Calculated properties

GaInAg₂GeO₆ (space group C2, monoclinic); revTPSS (remark: doubtful: it includes the strain energy of another functional's geometry); excess enthalpy over a mechanical mixture of C2/m Ag₂In₂GeO₆ and C2/m Ag₂Ga₂GeO₆ 14.13 meV atom⁻¹